crystal; symmetry; functional; result
rhombohedral CsKGa₂Cl₈; R3̄, rhombohedral; r2SCAN+rVV10; "distance between the nearest gallium and chlorine atoms 2.18 angstrom; distance between the nearest potassium and chlorine atoms 3.13 angstrom; distance between the nearest cesium and chlorine atoms 3.57 angstrom"
monoclinic Y₄Ni₆Al₂₃; C2/m, monoclinic; DFT-r2SCAN; "4d orbital population per Y atom (occupied states) 2.4; Y 4d-band center vs. EF (occupied states) -2.50 eV; 3d orbital population per Ni atom (occupied states) 8.9; Ni 3d-band center vs. EF (occupied states) -2.79 eV; 3p orbital population per Al atom (occupied states) 2.2; Al 3p-band center vs. EF (occupied states) -3.85 eV"